CsTh2Al4Si6 in P-3m1, #164; DFT-r2SCAN; ΔHf -0.34 eV/atom
LiNi6I12Br in R-3, #148; r2SCAN+rVV10; ΔHf -0.37 eV/atom
Li2LaPt3 in P6/mmm, #191; DFT-r2SCAN; ΔHf -0.88 eV/atom
GeO2 in I4/m, #87; DFT-r2SCAN; ΔHf -1.78 eV/atom [experiment: GeO2 (phase not stated): formation enthalpy = -580 kJ/mol (298 K)]
Er6Pd2Pt in P-62m, #189; BEEF-vdW; ΔHf -0.68 eV/atom
CuMgZnAlSe4 in I-4, #82; DFT-r2SCAN; ΔHf -0.95 eV/atom
MgZnF4 in Cmmm; DFT-r2SCAN; ΔHf -3.21 eV/atom
Th2PO2 in P-3m1, #164; DFT-PBEsol; ΔHf -2.97 eV/atom